DFT results

In2AlSb2As (P3m1), neutral As-on-In antisite (next to 4 Sb), 24-atom cell
functional: PBE
computed energy separation between the highest filled and lowest empty states: 0.000 eV

RbZn4As3 (P4/mmm), Ga substituting for Zn, 25% Ga
functional: rSCAN
computed energy separation between the highest filled and lowest empty states: 0.000 eV